Calculated properties

crystal & case & theory & remark & share of the named motion in the band [%] \\
\hline
H/Si(100)-(2×1) at 1 ML coverage (one H on each dimerized Si) & band of the antisymmetric deformation of CH3 bonded to C (2 modes per cell) at the reacting site after the step Si-H* + Hf(NEtMe)4 → Si-NEtMe* + HfH(NEtMe)3, cell area 1.2 nm² & r²SCAN+rVV10 & the product may have lower forms & 74 \\
α-cristobalite SiO2(101) with 4.9 single silanols per nm² & band of the bend of CH bonded to two C and Hf (mixed with the C-C stretch of CH bonded to two C and Hf; the highest in wavenumber of 6 such; 2 modes per cell) at the reacting site after the step O-Hf(C5H5)(NMe2)2* → O-HfH(C5H5)(NMe2)* + MeN=CH2 (earlier: HfCp(NMe2)3 binds at O-H and loses NMe2 as HNMe2), 1.6 nm² cell & r²SCAN+rVV10 & the product may have lower forms & 56 \\
hydroxylated (1̄11) surface of monoclinic HfO₂ with 2.3 terminal OH/nm² and 2.3 bridging OH/nm² & band of the skeletal bend at Hf bonded to F and six O (mixed with the W-O stretch of O bonded to three Hf and W; the highest in wavenumber of 4 such; one mode per cell) at the reacting site after the step O-H* + WF6 → O-WF5* + HF, cell area 1.3 nm² & r²SCAN+rVV10 & the product may have lower forms & 44 \\
(0001) face of beta-Si₃N₄ carrying 6.0 NH₂ sites and 6.0 NH sites per nm² & band of the wag of NH2 bonded to Hf and Si (the 3rd highest in wavenumber of 3 such; one mode per cell) at the reacting site before the step N-HfCl3* + NH3 → N-HfCl2(NH2)* + HCl (earlier: HfCl4 binds at N-H and loses Cl as HCl), cell area 1.5 nm² & r²SCAN+rVV10 & less sure, as it couples to atoms that were held & 78 \\
AlN(101̄0) with 1 ML NH₂ atop surface Al and 1 ML H atop surface N (one per site) & band of the twist of NH2 bonded to Al and Hf (mixed with the wag of NH2 bonded to Al and Hf; one mode per cell) at the reacting site after the step N-H* + Hf(NMe2)4 → N-Hf(NMe2)3* + HNMe2, cell area 0.9 nm² & r²SCAN+rVV10 & noisy force constants; the product may have lower forms & 52 \\
hydroxylated α-Al₂O₃(0001) slab bearing 15.3 bridging OH per square nanometer of surface & band of the symmetric Si-C stretch of CH3 bonded to Si (mixed with the skeletal bend at Al bonded to six O; one mode per cell) at the reacting site after the step O-H* + SiMe3Cl → O-SiMe3* + HCl, cell area 1.4 nm² & r²SCAN+rVV10 & the product may have lower forms; less sure, as it couples to atoms that were held & 40 \\
hydroxylated bixbyite In₂O₃(111) slab carrying 3.4 bridge-bonded OH per nm² & band of the skeletal bend at Si bonded to three C and O (mixed with the skeletal bend at In bonded to six O; the lower in wavenumber of 2 such; one mode per cell) at the reacting site after the step O-H* + SiMe3(NMe2) → O-SiMe3* + HNMe2, cell area 1.8 nm² & r²SCAN+rVV10 & noisy force constants; the product may have lower forms; less sure, as it couples to atoms that were held & 43 \\